Computed values

Crystal & Symmetry & Theory & Net magnetic moment [μB per atom] \\
\hline
HfSi$_{2}$O$_{6}$ & #72 & DFT (r2SCAN) & 0.00 \\
In$_{3}$AlN$_{4}$ & #8 & DFT (r2SCAN) & 0.00 \\